First-principles data

hexagonal gallium mononitride, complex of a boron atom occupying a gallium lattice site and the nitrogen self-interstitial, charge +2, spin 1/2, about Cs symmetry, nucleus: Ga with 4 N at 1.91 to 2.00 Å, 2.78 Å from the atom with the most spin, mean of 4 alike by HSE06 (remark: the isotropic part lacks core polarization) => gallium-69 hyperfine parameter along the principal axis of weakest coupling 80.1 MHz, intermediate-magnitude principal value of the ⁶⁹Ga hyperfine tensor 81.2 MHz, largest-magnitude principal value of the ⁶⁹Ga hyperfine tensor 117 MHz
β-gallium sesquioxide, nitrogen at an interstitial site, charge 0, spin 1/2, about C1 symmetry, nucleus: Ga with 6 O at 1.90 to 2.07 Å, 2.72 Å from the atom with the most spin by HSE06 (remark: the isotropic part lacks core polarization) => gallium-69 hyperfine parameter along the principal axis of weakest coupling 117 MHz, intermediate-magnitude principal value of the ⁶⁹Ga hyperfine tensor 117 MHz, largest-magnitude principal value of the ⁶⁹Ga hyperfine tensor 139 MHz
zinc-blende gallium monoarsenide, arsenic on the gallium site, charge +1, spin 1/2, about Td symmetry, nucleus: Ga with 4 As at 2.44 to 2.47 Å, 2.47 Å from the atom with the most spin, mean of 12 alike by HSE06 (remark: the isotropic part lacks core polarization) => gallium-69 hyperfine parameter along the principal axis of weakest coupling -11.1 MHz, intermediate-magnitude principal value of the ⁶⁹Ga hyperfine tensor -12.8 MHz, largest-magnitude principal value of the ⁶⁹Ga hyperfine tensor -13.4 MHz
InGaZnO4 in P2/m, Se on O's site, Ga and Zn ordered in rows, charge +1, spin 1/2, on the O site with 2 Ga and 2 Zn at a mean 2.03 Å, about Cs symmetry, nucleus: Ga with 3 O at 1.81 to 1.88 Å and 1 Se at 2.33 Å, 2.33 Å from the atom with the most spin, mean of 2 alike by HSE06 (remark: this charge is never the stable one; the isotropic part lacks core polarization) => gallium-69 hyperfine parameter along the principal axis of weakest coupling -39.2 MHz, intermediate-magnitude principal value of the ⁶⁹Ga hyperfine tensor -39.9 MHz, largest-magnitude principal value of the ⁶⁹Ga hyperfine tensor -43.2 MHz
zinc-blende gallium monophosphide, missing phosphorus atom, charge +2, spin 1/2, about C3v symmetry, nucleus: Ga with 3 P at 2.31 Å, with the most spin, mean of 3 alike by HSE06 (remark: this charge is never the stable one; the isotropic part lacks core polarization) => gallium-69 hyperfine parameter along the principal axis of weakest coupling 39.2 MHz, intermediate-magnitude principal value of the ⁶⁹Ga hyperfine tensor 39.3 MHz, largest-magnitude principal value of the ⁶⁹Ga hyperfine tensor 128 MHz